DFT results

| Formula | Space group | System | Theory | Remark | Result |
|---|---|---|---|---|---|
| wurtzite Al0.67Sc0.33N doped with Hf (6.25% of cation sites), charge-compensated by cation vacancies (2.08% of cation sites) | - | cell and ions relaxed to zero stress, one Al28Sc16Hf3N48 SQS cell, single ferroelectric domain | r²SCAN+rVV10 | not checked against measurements | e33 2.69 C/m2; e31 -0.67 C/m2; e15 -0.20 C/m2; e31,f -2.53 C/m2 |
| SiH3* → SiH2* + H* on Si-terminated TiSi(210) (b < c < a) | - | - | harmonic transition-state theory on rev-vdW-DF2 | this method missed its lab check on barriers | log10(k1/s⁻¹), forward step, T = 200 °C 11.3; log10(k1/s⁻¹), forward step, T = 300 °C 11.6; log10(k1/s⁻¹), forward step, T = 400 °C 11.9; lg(k_rev/s⁻¹) at 300 °C, site-normalised, unit coverages 11.9 |
| InGaZnO4 in a low-density amorphous state at 5.24 g/cm³ | - | O atom (bonded to 1 In, 1 Ga and 1 Zn; 3.60 Å from the defect) at an O vacancy (charge 0; the missing O was bonded to 1 In and 3 Zn; nearest metals Zn at 1.8 Å, In at 1.9 Å, Zn at 2.3 Å and Zn at 2.7 Å) | LAK on r²SCAN geometries | such values missed their lab check; a learned potential made the glass | oxygen-17 quadrupolar coupling C_Q 4.37 MHz |
| non-crystalline SiO2 with 4.1 surface OH groups per square nanometer | - | reaction OH* + MeSH → SMe* + H2O (MeSH = methanethiol), 1.45 nm² supercell, gas pressure 10 Pa | transition-state theory on rev-vdW-DF2//r²SCAN+rVV10 | this method missed its lab check on sticking probabilities; one patch of a glass that a learned potential made; the adsorbed and transition states count from slightly different forms of the surface; the reference surface relaxed to a lower form; the slab has a lower form | Arrhenius activation energy of the surface reaction starting from the adsorbed state at 250 °C 1.62 eV; log10[k(250 °C)/s⁻¹] for the adsorbed precursor state reacting -4.8 |
| one Al atom on free-standing monolayer h-BN with a six-atom hole (one ring) whose 6 rim atoms each carry one H | - | where it lands, in a periodic sheet of 72 atoms | r²SCAN+rVV10 | - | highest occupied molecular orbital (HOMO) energy with respect to the vacuum on the atom's side of the sheet -3.85 eV; bottom empty electronic level, measured from the vacuum level on the side where the atom sits -2.42 eV |
| clean Ru(0001) | - | band of the antisymmetric C-H stretch of CH3 bonded to N (2 modes per cell) at the reacting site before the step NMe2* + H* → HNMe2 (earlier: HNMe2 dissociates at a bond to H), 1.0 nm² per periodic cell | r²SCAN+rVV10 | such values missed their lab check in r2SCAN+rVV10 | lower end of the band's harmonic frequency range 3034 1/cm; harmonic wave number of the uppermost mode in the band 3038 1/cm |
| NiSi2 | Fm-3m, no. 225 | freestanding (111) thin film (t = 3.11 nm), 30 atomic planes, both surfaces ending in Si 0.78 Å above the adjacent Ni plane as cut | r2SCAN | not checked against measurements | energy per atom relative to the bulk crystal at 0 K 0.060 eV/atom; excess energy normalized by the nominal surface area at 0 K 1.14 J m⁻² |
| monoclinic HfO2 | - | Ta_{i}, total magnetic moment 1 μB for q = +4 and 0 μB for q = +3 | DD-r²SCAN | the spin is unsure; an unsure charge correction; such values missed their lab check | emission FWHM at 0 K for electron capture in charge state +4 0.48 eV |
| non-crystalline Al2O3 carrying 7.2 OH per nm² of surface | - | N atom (bonded to 2 C and Si, and to Al of the surface) of intact adsorbed SiH(NMe2)3, adsorbed at a surface density of 0.90 × 10¹⁴ per cm² | r²SCAN+rVV10 | one small patch, and a learned potential made the glass; the surface is metastable, as it has a lower form | min. N-C bond distance 1.49 angstrom; N-C bond length (max) 1.50 angstrom; N-Si bond distance 1.82 angstrom; N–Al bond length to the surface 2.14 angstrom; height above the topmost non-hydrogen atom of the adsorbate-free surface 0.2 angstrom |
| Ag/Ag(111), single adatom at a B-type step | - | - | PBEsol | the same calculation in r2SCAN+rVV10 missed its lab check on metal adatoms | adatom adsorption energy at the lower step edge, referenced to the isolated atom (negative if bound) -2.880 eV |
| Si2N2O | Cmc2_1, no. 36 | V_{Si}, charge +1, spin 1/2, about C1 symmetry, nucleus: N with 3 Si at 1.72 to 1.74 Å, 2.48 Å from the atom with the most spin | HSE06 | the state is in doubt | isotropic hyperfine parameter A_iso of ¹⁴N 11.3 MHz; b(¹⁴N) in A∥ = a + 2b 10.3 MHz; ¹⁴N quadrupole coupling constant e²qQ/h -1.16 MHz; ηQ 0.02; net spin within the atom's Voronoi cell 0.182 electrons; s-projected spin magnetization within the atom's PAW sphere 0.007 electrons |
| SiI2N(CH3)2* → SiIN(CH3)2* + I* on the Si-terminated (10-11) surface of hexagonal MoSi2 | - | - | RPBE//rev-vdW-DF2 | - | activation barrier relative to the adsorbed reactant 0.03 eV |
| a-Si3N4 with 4.3 NH2/nm² and 4.3 NH/nm² | - | reaction Ru(chd)(CO)3 → Ru(chd)(CO)2* + CO (Ru(chd)(CO)3 = tricarbonyl(1,3-cyclohexadiene)ruthenium) at a full inhibitor layer of acetylacetone (enol) (bound by Hacac + NH2* → C5H7O2* + NH3; 3.4 per nm²), 1.16 nm² supercell, gas pressure 10 Pa | transition-state theory on rev-vdW-DF2//r²SCAN+rVV10 | not checked against measurements; from a constrained structure, not a true saddle; its edge-sharing tetrahedra may be unusually reactive; one patch of a glass that a learned potential made; the final products' energy is unknown; the slab has a lower form; with estimated vibrations | log10 of the site-normalised net rate (s⁻¹) at 150 °C, parallel reactions not considered -62.7; log10 of the site-normalised net rate (s⁻¹) at 250 °C, parallel reactions not considered -50.8; log10 of the site-normalised net rate (s⁻¹) at 350 °C, parallel reactions not considered -42.8 |
| two-dimensional MoS2 monolayer | - | one impact of a neutral 35 eV Ar atom, normally incident on a substrate at 0 K, aimed 0.1 Å off the center of the widest hollow among the outermost atoms, along a line 1.73 and 1.87 Å from two top-layer sulfur atoms, depths from the outermost substrate atom, negative on the vacuum side | r²SCAN molecular dynamics | one trajectory, not a mean | ΔE_pot at 1 fs -0.02 eV; ΔE_pot at 6 fs 0.15 eV; ΔE_pot at 11 fs 1.21 eV; ΔE_pot at 16.2 fs 4.93 eV; ΔE_pot at 21.9 fs 11.91 eV; ΔE_pot at 28.8 fs 16.26 eV |
| reaction Al(N(CH3)2)(CH3)2* → Al(N(CH3)2)(CH3)* + CH3* on Al/Sc-terminated Al3Sc(111) | - | - | r²SCAN+rVV10//rev-vdW-DF2 | the same calculation in rev-vdW-DF2 missed its lab check | activation barrier relative to the adsorbed reactant 0.52 eV; transition-state energy referenced to the vapour-phase reactant -1.24 eV |
| conversion of adsorbed RhCl2 and adsorbed hydrogen into adsorbed RhCl and adsorbed HCl on Al/Rh-terminated RhAl(110) | - | - | rev-vdW-DF2 | this method puts whole depositions too far uphill | ΔEr (each adsorbed species calculated separately) 1.73 eV |
| a-In–Ga–Zn–O with cation ratio In:Ga:Zn = 4:2:3 | - | Zn atom (bonded to 4 O; 3.42 Å from the defect) at an O vacancy holding one H (charge -1; as H on metal; the missing O was bonded to 2 In and 2 Ga; nearest metals In at 1.5 Å, Zn at 1.7 Å, In at 2.3 Å, Ga at 2.8 Å and Ga at 3.7 Å) | HSE06 on r²SCAN geometries | such values missed their lab check; a learned potential made the glass; metals trap two of the electrons, and in HSE06 such forms are almost never as stable as charge +1 | ⁶⁷Zn quadrupolar coupling constant C_Q -26.2 MHz |
| a regular Si-Si bond near the interface of SiO2 on Si0.75Ge0.25(001) strained to Si | - | 1.4 Å into the Si0.75Ge0.25 from interface 1, at a site bonded to 1 O + 3 Si, Fermi level at the VBM of Si0.75Ge0.25 | r2SCAN | one site in one model; not checked against measurements | relative formation energy at q = +2, referenced to the neutral site as built 2.09 eV; relative formation energy at q = 0, referenced to the neutral site as built -0.05 eV |
| Pt | Fm-3m | Al on Pt's site | RPBE | the same calculation in PBEsol missed its lab check | isotropic elastic dipole (positive for lattice expansion) -2.9 eV |
| Mo(110), with half a layer of O in threefold hollows (2×1) | - | O atom (in O4Ru; bonded to Ru) of reacted RuO4 (split into O3Ru (on Mo) and O (on Mo)), coverage 0.89 per nm² | r²SCAN ΔSCF on r²SCAN+rVV10 geometries | not checked against measurements; other products may be lower | ΔEB(O 1s) relative to Ru-bonded O in RuO4 gas with the surface's pre-adsorption work function added -4.81 eV; ΔBE_initial(O 1s) vs. O bonded to Ru in RuO4(g), with Φ of the adsorbate-free surface added -1.21 eV; core-hole screening part of the O 1s CLS relative to O bonded to Ru in an isolated RuO4 molecule, with the pre-adsorption surface work function added to the binding energy -3.60 eV |
| a-In–Ga–Zn–O with cation ratio In:Ga:Zn = 1:2:1 | - | O atom (bonded to 1 In, 2 Ga and 1 Zn; 2.49 Å from the defect) at an O vacancy (charge 0; the missing O was bonded to 1 Ga and 3 Zn; nearest metals Zn at 1.5 Å, Zn at 1.6 Å, Zn at 1.6 Å, Ga at 2.7 Å and In at 3.5 Å) | r2SCAN | such values missed their lab check; a learned potential made the glass; the sign means little, as η is near 1 | oxygen-17 quadrupolar coupling C_Q -2.60 MHz; asymmetry parameter η of the electric field gradient tensor 0.93 |
| the gas-phase reaction InCl2(NHiPr) → InHCl2 + HN=CMe2 | - | - | transition-state theory on PBE0-D3(BJ) | not checked against measurements | lg(k∞/s⁻¹) at T = 200 °C -1.9; lg(k∞/s⁻¹) at T = 300 °C 0.7; lg(k∞/s⁻¹) at T = 400 °C 2.6 |
| cubic (B1) Al0.75Sc0.25N with 12.5% Mg on the cation sublattice and 4.17% compensating vacancies on the N sublattice | - | zero external stress, random alloy modelled by one Al30Sc12Mg6N46 SQS | PBEsol | not checked against measurements | a 4.216 angstrom |
| hydroxylated (0001)-oriented wurtzite ZnO surface with 5.6 × 10¹⁴ bridging OH/cm² | - | band of the antisymmetric Si-C stretch of CH3 bonded to Si (mixed with the rock of CH3 bonded to Si; one mode per cell) at the reacting site after the step O-H* + SiMe3(NMe2) → O-SiMe3* + HNMe2, 1.1 nm² per periodic cell | rev-vdW-DF2 | the slab has an unscreened polarization field; the product may have lower forms | bond length averaged over the stretching bonds 1.889 angstrom |